Computed values

Crystal  Case  Theory  Remark  ΔH_298 with respect to the isolated reactants [kJ mol⁻¹]
reactant-side complex (gas-phase oxidative addition, RhCl(PF3) + HCl → RhHCl2(PF3))  S = 1  r2SCAN-D4//ωB97X-D3(BJ)  not checked against measurements  -49.5
entrance-channel complex of the gas-phase Ta(CH3)3Cl2 + Si2H6 → TaH(CH3)2Cl2 + CH3SiH2SiH3 exchange reaction  in the singlet electronic state  ωB97M-V//ωB97X-D3(BJ)  not checked against measurements  -9.2